Computed values

DFT (r2SCAN) run on Co3Ir [Pmm2] finished: maximum ρλ over the transport axes = 10.6 ×10⁻¹⁶ Ω m², spin polarization of the current = 32 %
DFT (r2SCAN) run on ZrFe2B2 [I4/mmm] finished: Zr magnetic moment = -0.05 μB, Fe magnetic moment = 2.08 μB, B magnetic moment = -0.06 μB
DFT (r2SCAN) run on Rh2ZnAl [Fm-3m] finished: stiffness matrix element C11 = 329 GPa, stiffness matrix element C12 = 148 GPa, stiffness matrix element C44 = 118 GPa
r2SCAN+U run on KUCl5 [C2/c] finished: net magnetization = 0.00 μB/atom
DFT (r2SCAN) run on Li2Mg3GeSi [R3m] finished: first-neighbor distance r(Li–Mg) = 2.65 Å, first-neighbor distance r(Li–Si) = 2.67 Å, first-neighbor distance r(Mg–Si) = 2.71 Å, first-neighbor distance r(Mg–Ge) = 2.73 Å
DFT (r2SCAN) run on Ca3YbN2I2 [P3m1] finished: first-neighbor distance r(Yb–N) = 2.46 Å, first-neighbor distance r(Ca–N) = 2.48 Å, first-neighbor distance r(Yb–I) = 3.23 Å, first-neighbor distance r(Ca–I) = 3.26 Å
DFT (r2SCAN) run on SrRh2InSi [P4/nmm] finished: Rh 4d PDOS per atom integrated over occupied states = 8.6, DOS-weighted average of E − EF over occupied Rh 4d states = -2.67 eV, In 5s PDOS per atom integrated over occupied states = 1.2, DOS-weighted average of E − EF over occupied In 5s states = -6.04 eV, In 5p PDOS per atom integrated over occupied states = 2.1, DOS-weighted average of E − EF over occupied In 5p states = -3.26 eV
DFT (r2SCAN) run on hexagonal close-packed Pb finished: mean net atomic charge of Pb from Bader analysis = 0.00 e
r2SCAN+rVV10 run on CsK2In3Cl6 [C2/m] finished: Cs 5p PDOS per atom integrated over occupied states = 5.9, Cs 5p-band center vs. VBM (occupied states) = -7.83 eV, K 3p PDOS per atom integrated over occupied states = 6.0, K 3p-band center vs. VBM (occupied states) = -12.96 eV, In 5s PDOS per atom integrated over occupied states = 1.9, In 5s-band center vs. VBM (occupied states) = -2.44 eV
DFT (r2SCAN) run on Zr2Ru5AlB2 [P4/mbm] finished: abs. cross section per particle volume (small sphere in water, 400–700 nm) = 9.1 μm²/μm³, abs. cross section per particle volume (small sphere in water, 700–1350 nm) = 6.3 μm²/μm³
DFT (r2SCAN) run on Pt2HfGe [Cmcm] finished: L* (CIELAB colour) = 76, a* value = -2, b* (CIELAB color) = 0.00, C* value in CIELAB color space = 2
DFT (r2SCAN) run on ThNiIn [P-62m] finished: L* (CIELAB colour) = 81, a* value = 1, b* (CIELAB color) = 3, C* value in CIELAB color space = 3
DFT (r2SCAN) run on CaIrInGa [Cmc21] finished: Ga 4s PDOS per atom integrated over occupied states = 1.2, DOS-weighted average of E − EF over occupied Ga 4s states = -6.48 eV, Ga 4p PDOS per atom integrated over occupied states = 2.3, DOS-weighted average of E − EF over occupied Ga 4p states = -3.03 eV
r2SCAN+rVV10 run on C17H15NO2 [P-1] finished: Vzz(N) = -7.59 ×10²¹ V/m², ηQ(N) = 0.13, absolute value of the nuclear quadrupole coupling constant of nitrogen = 3.75 MHz, highest N NQR frequency = 2.93 MHz
DFT (r2SCAN) run on BaCr6S8 [R-3] finished: mean net atomic charge of Ba from Bader analysis = 1.55 e, mean net atomic charge of Cr from Bader analysis = 1.20 e, mean net atomic charge of S from Bader analysis = -1.09 e
DFT (r2SCAN) run on SrZnOS [Pnma] finished: mean net atomic charge of Sr from Bader analysis = 1.57 e, mean net atomic charge of Zn from Bader analysis = 1.10 e, mean net atomic charge of O from Bader analysis = -1.37 e, mean net atomic charge of S from Bader analysis = -1.29 e
r2SCAN+U run on double perovskite Sr2MnTeO6 [P21/c] finished: absolute value of the nuclear quadrupole coupling constant of manganese = 2.45 MHz, highest Mn NQR frequency = 0.729 MHz, Vzz(Te) = 0.47 ×10²¹ V/m², ηQ(Te) = 0.07
DFT (r2SCAN) run on Y6C2OS3 [C2/m] finished: maximum ρλ over the transport axes = 22.5 ×10⁻¹⁶ Ω m²
DFT (r2SCAN) run on HfCoPd2 [P4/mmm] finished: Hf 5d PDOS per atom integrated over occupied states = 2.9, DOS-weighted average of E − EF over occupied Hf 5d states = -3.28 eV, Co 3d PDOS per atom integrated over occupied states = 7.8, DOS-weighted average of E − EF over occupied Co 3d states = -1.90 eV, Pd 4d PDOS per atom integrated over occupied states = 9.2, DOS-weighted average of E − EF over occupied Pd 4d states = -3.92 eV
DFT (r2SCAN) run on FeCo2Al8 [Immm] finished: mean net atomic charge of Fe from Bader analysis = -2.13 e, mean net atomic charge of Co from Bader analysis = -3.82 e, mean net atomic charge of Al from Bader analysis = 1.22 e
r2SCAN+rVV10 shifted to the HSE06 gap run on C11H15ClN4 [P21] finished: refractive index at 589 nm nearly parallel to a* = 1.64, refractive index (589 nm, 5° from c) = 1.69, real part of the refractive index for E ∥ b at 589 nm = 1.69
DFT (r2SCAN) run on Hf3Ru4Sb [R-3m] finished: fractional change in magnetic moment per fractional change in volume = 2.94, modulus of hydrostatic compression = 201 GPa
DFT (r2SCAN) run on SrAg(HF2)F4 [P-1] finished: effective hole mass parallel to b = 3.1 mₑ, mh at 4° to [100] = 44 mₑ
r2SCAN+rVV10 run on C10H11NOS [P-1] finished: mh* (6° from b) = 3.2 mₑ, hole mass mh at 25 degrees from [10−1] = 15 mₑ, hole mass mh at 9 degrees from [101] = 27 mₑ